Compound & Symmetry & System & Method & Remark & Result \\
\hline
hexagonal Mg2RuIn intermetallic & P6_3/mmc & (0001) surface, 4.2 Å thin film & HSE06 & doubtful & DOS near EF (about ±0.2 eV) 0.638 states/eV per atom \\
rhombohedral tantalum niobium carbide (Ta5Nb3C8) & R-3m & - & r2SCAN+SOC & doubtful: it includes the strain energy of another functional's geometry & formation energy -0.72 eV atom⁻¹ \\